Computed values

Zr<sub>3</sub>Fe<sub>2</sub>Cu, (110) film, roughly 9 Å in thickness, outermost Cu sites occupied by Au
functional: r2SCAN
work function: 4.11 eV

Ag7Cu3 in P4mm, (110) surface, 8.0 Å film
functional: r2SCAN
work function: 4.29 eV